compound & space group & functional & mean Pt-site bond distance (CN = 14) [Å] \\
\hline
Co$_2$Ni$_2$PtAl$_5$ & P2/m, no. 10 & r²SCAN & 2.718 \\
CoPtNi$_4$Al$_8$ & P2/m, no. 10 & r²SCAN & 2.675 \\